Computed values

| compound | space group | system | functional | remark | density of states within about 0.4 eV of the Fermi energy [states/eV per atom] |
|---|---|---|---|---|---|
| orthorhombic Ti<sub>2</sub>CaO<sub>4</sub> | Cmcm, no. 63 | vanadium atom occupying a Ti lattice site, sublattice concentration 1/12 | HSE | doubtful: the cells may be in different spin or electronic states, so their differences needn't come from the stated change | 0.011 |